First-principles data

rev-vdW-DF2 gives dissociation of adsorbed CH2N into adsorbed HCN and an adsorbed H atom on Si-terminated PtSi(011) (axes b < a < c) (remark: not checked against measurements) a ΔEr (each adsorbed species calculated separately) of 0.12 eV.

r2SCAN+rVV10//rev-vdW-DF2 predicts that dissociation of adsorbed SiCl2CH2CHCH2 into adsorbed SiClCH2CHCH2 and an adsorbed Cl atom on Si-terminated IrSi(011) (axes b < a < c) (remark: not checked against measurements) has a ΔEr (each adsorbed species calculated separately) of -0.73 eV.

r2SCAN+rVV10 gives the reaction Cl* + H* → HCl(g) (recombinative desorption) at two neighbouring rebonded atoms at a step's foot (Si-Cl and Si-H) on otherwise clean silicon (001) surface with (2×1) terraces separated by rebonded SB steps (surface cell area 4.73 nm²) (remark: not checked against measurements; a structure isn't fully relaxed; other bonds change too; the steps were kept buckled, though a level form with spins is lower in some methods) a reaction energy to the separated products of 3.14 eV.

r2SCAN+rVV10//rev-vdW-DF2 predicts that Ru(C2H5)F4* → RuF4* + C2H5* on Al-terminated RuAl(100) (remark: this method puts whole depositions too far uphill) has a ΔEr (each adsorbed species calculated separately) of -0.14 eV.

HSE06-D3(BJ)//r2SCAN+rVV10 gives the etch step (*NH)2(*O)Si(OH) + HCl(g) → (*NH)(*O)SiCl(OH) + *NH2 (HCl breaking the Si-N back bond) on amorphous Si2N2O surface bearing 1.7 NH2 groups, 3.4 OH groups and 3.4 NH groups per square nanometer (cleavage of the 1.73 Å bond of the Si initially coordinated by O at 1.62 and 1.66 Å and N at 1.70 and 1.73 Å, cell area 1.18 nm²) (remark: not checked against measurements; its edge-sharing tetrahedra may be unusually reactive; one patch of a glass that a learned potential made; one site of one small amorphous model; the surface is metastable, as it has a lower form) a reaction energy from separated reactants to product of -0.58 eV.

RPBE//rev-vdW-DF2 gives the surface reaction Ru(acac)2(ads) + H(ads) → Ru(acac)(ads) + Hacac(ads) on Ru(10-15) (Hacac: acetylacetone (enol), acac: acetylacetonate) (remark: this method puts whole depositions too far uphill) a ΔEr (each adsorbed species calculated separately) of -0.07 eV.

rev-vdW-DF2//r2SCAN+rVV10 gives the reaction Ru(tmm)(CO)3 → Ru(tmm)(CO)2* + CO* (Ru(tmm)(CO)3 = tricarbonyl(trimethylenemethane)ruthenium) at a full inhibitor layer of ethanol (bound by EtOH → C2H5O* + ½ H2; 4.7 per nm²), less one molecule per cell, on clean Cu(111) surface (1.48 nm² surface unit cell) (remark: not checked against measurements; the inhibitors move aside, over an unknown barrier) a reaction energy with the products still adsorbed, referenced to the separated reactants of -0.03 eV.

r2SCAN+rVV10//rev-vdW-DF2 predicts that the reaction Ir(CH2CHCHCH2)(Cp)* → Ir(Cp)* + CH2CHCHCH2* on Ir(111) (remark: this method puts whole depositions too far uphill) has a ΔEr (each adsorbed species calculated separately) of -3.39 eV.

r2SCAN+rVV10 predicts that the reaction La-O + HF → La-F + H-O of one molecule with one La-O bond in glassy LaAlO3 (search over bonds of this kind, lowest result) (remark: this method missed its lab check on reaction energies; a learned potential made the glass; the search is unsure in glasses with a metal; the attacked bond doesn't fully break) has a reaction energy ΔE referenced to the isolated molecule and the bare glass, negative if favorable of -2.62 eV.

RPBE//rev-vdW-DF2 gives the loss of one H atom from adsorbed CH3CH2CH2 to the N/Ti-terminated TiN(100) surface, leaving CH3CHCH2* and H* (remark: not checked against measurements) a ΔEr (each adsorbed species calculated separately) of 0.83 eV.

optB88-vdW//rev-vdW-DF2 predicts that the surface step Rh(CH3NC(CH3)NCH2)(CO)2* → Rh(CO)2* + CH3NC(CH3)NCH2* on the Rh(111) surface (remark: this method puts whole depositions too far uphill; a bond is so stretched that an adsorbate may be little more than its pieces; a ligand is bound by another atom than usual) has a ΔEr (each adsorbed species calculated separately) of -0.19 eV.

rev-vdW-DF2//r2SCAN+rVV10 predicts that the reaction [C2H5O]* + MoOCl4 → Cl* + [C2H5O]MoOCl3 at a full inhibitor layer of ethanol (bound by EtOH + OH* → C2H5O* + H2O; 5.4 per nm²) on amorphous Al2O3 surface with an OH density of 7.2 nm⁻² (1.11 nm² surface unit cell) (remark: not checked against measurements; one patch of a glass that a learned potential made; the slab has a lower form) has a reaction energy with the products still adsorbed, referenced to the separated reactants of -0.61 eV and a net reaction energy with reactants and products at infinite separation of -0.56 eV.

r2SCAN+rVV10//rev-vdW-DF2 predicts that the dissociation of adsorbed SiF(CH3)2 into adsorbed Si(CH3)2 and F on Mo(110) (remark: not checked against measurements) has a ΔEr (each adsorbed species calculated separately) of 0.03 eV.

r2SCAN+rVV10 gives the reaction Mo(NtBu)2(NMe2)2 → Mo(NtBu)2(NMe2)* + NMe2* (Mo(NtBu)2(NMe2)2 = bis(tert-butylimido)bis(dimethylamido)molybdenum) at a full inhibitor layer of trimethoxy(propyl)silane (bound by Si(nPr)(OMe)3 → SiC5H13O2* + CH2O* + ½ H2; 2.0 per nm²), less one molecule per cell, on clean W(110) surface (1.48 nm² surface unit cell) (remark: not checked against measurements; the reference layer relaxed to a lower form) a reaction energy with the products still adsorbed, referenced to the separated reactants of -2.00 eV.

r2SCAN on r2SCAN+rVV10 geometries gives the reaction B-N + HF → B-F + H-N of one molecule with one B-N bond in SiBCN (amorphous, 8 at% H, model formula Si₂₈B₂₄N₅₄C₈H₁₀) (at one 1.51 Å bond picked as typical, with the attacked B bonded to 2 N and 1 C, and the leaving N to 1 B and 2 Si at angles of 124° and 140° to the bond) (remark: the same calculation in r2SCAN+rVV10 missed its lab check on reaction energies; the glass is a bond-switching model; this glass's gap and easiest reactions may be those of defects; the attacked bond doesn't fully break) a reaction energy ΔE referenced to the isolated molecule and the bare glass, negative if favorable of -0.70 eV.

optB88-vdW//rev-vdW-DF2 predicts that the reaction H2* → 2 H* on Si-terminated tetragonal MoSi2(112) precovered with 16.9 F per nm² (1.24 nm² cell) (remark: not checked against measurements; the surface itself rearranges; may include a further rebuilding of the surface) has a ΔEr (each adsorbed species calculated separately) of 0.13 eV.

rev-vdW-DF2 predicts that conversion of the ring species cyclo[C(CCH3)CCHCHCH]* to cyclo[C(CCH3)CCCHCH]* with release of H* onto Ni/Si-terminated NiSi(111) (remark: not checked against measurements) has a ΔEr (each adsorbed species calculated separately) of -0.55 eV.

rev-vdW-DF2 gives the splitting of W(CO)5* into W(CO)4* and CO* on the tetragonal WSi2(112) surface with silicon as the outermost layer (remark: this method puts whole depositions too far uphill) a ΔEr (each adsorbed species calculated separately) of -0.48 eV.

rev-vdW-DF2//r2SCAN+rVV10 gives the reaction H* + H* → H2(g) (recombinative desorption) at the two atoms of one dimer (Ge-H and Ge-H) on H-covered Si(001)-2×1 (2.36 nm² cell) (remark: not checked against measurements) a reaction energy to the separated products of 1.17 eV, a reaction energy, final state = products on the surface before desorption of 1.10 eV and an E_des of the gaseous product of 0.07 eV.

r2SCAN+rVV10 gives the reaction Si-N + HF → Si-F + H-N of one molecule with one Si-N bond in amorphous SiCN:H dielectric whose H atomic fraction is 39% (represented by Si36N22C28H54) (at one 1.76 Å bond between the attacked Si (bonded to 1 H, 1 N, 2 C) and the leaving N (bonded to 3 Si, at 106° and 117° to the bond), selected for its low transition state) (remark: this method missed its lab check on reaction energies; the glass is a bond-switching model) a reaction energy ΔE referenced to the isolated molecule and the bare glass, negative if favorable of -1.30 eV.

rev-vdW-DF2//r2SCAN+rVV10 gives the reaction [C6H4N3]* + Ru(EtCp)2 → EtCp* + [C6H4N3]Ru(EtCp) (Ru(EtCp)2 = bis(ethylcyclopentadienyl)ruthenium) at a full inhibitor layer of benzotriazole (bound by benzotriazole + OH* → C6H4N3* + H2O; 2.1 per nm²), less one molecule per cell, on amorphous SiO2 with 4.1 OH per nm² (1.45 nm² cell) (remark: not checked against measurements; one patch of a glass that a learned potential made; the reference layer relaxed to a lower form; the slab has a lower form) a reaction energy with the products still adsorbed, referenced to the separated reactants of 1.80 eV.

ωB97M-V//r2SCAN+rVV10 gives the ligand transfer F* + Sn(acac)2 → acac* + SnF(acac), which hands acac to a top Ga atom (originally bonded to 3 F and 2 O) on fluorinated β-Ga2O3(010), with 11.6 F per nm² (1.37 nm² cell) (remark: not checked against measurements; the surface is metastable, as it has a lower form) a reaction energy ΔE = E(separated products) − E(separated reactants) of -1.12 eV and an overall reaction energy for the lowest-energy surface structure found, separated reactants to separated products of -1.27 eV.

RPBE//rev-vdW-DF2 predicts that Al(CH3)Br2* → AlBr2* + CH3* on Al-terminated Al3Ta(110) (remark: this method puts whole depositions too far uphill) has a ΔEr (each adsorbed species calculated separately) of 0.46 eV.

r2SCAN+rVV10//rev-vdW-DF2 predicts that the reaction N2* → 2 N* on Co/Si-terminated CoSi(100) (remark: not checked against measurements; the energy of spin polarization is rev-vdW-DF2's; the slab's lower magnetic state isn't used) has a ΔEr (each adsorbed species calculated separately) of 0.66 eV.